First-principles data

When Cd2TiSiO6 (Fm-3m) is calculated with r2SCAN+D3(BJ), the c<sub>44</sub> is 127.7 GPa, the Poisson's ratio (Hill) is 0.292, the polycrystalline longitudinal elastic wave velocity v<sub>l</sub> is 7.685 km/s, the shear sound speed (polycrystalline) is 4.167 km/s and the Debye temperature from elastic constants is 641.4 K.
When LaLuScAlO<sub>6</sub> (R3, No. 146) is calculated with MACE-MPA-0 (machine-learned potential), the c<sub>44</sub> is 44.00 GPa, the Poisson's ratio (Hill) is 0.281, the polycrystalline longitudinal elastic wave velocity v<sub>l</sub> is 5.745 km/s, the shear sound speed (polycrystalline) is 3.169 km/s and the Debye temperature from elastic constants is 447.9 K.
When HfSnSSe3 (P3m1) is calculated with LDA, the c<sub>44</sub> is 15.14 GPa and the Poisson's ratio (Hill) is 0.251.
We ran PET-OMat-S (machine-learned potential) on AgAuNi<sub>2</sub>In<sub>8</sub> (P422, No. 89) and found that its c<sub>44</sub> is 6.84 GPa, its Poisson's ratio (Hill) is 0.402, its polycrystalline longitudinal elastic wave velocity v<sub>l</sub> is 3.071 km/s, its shear sound speed (polycrystalline) is 1.245 km/s and its Debye temperature from elastic constants is 152.6 K.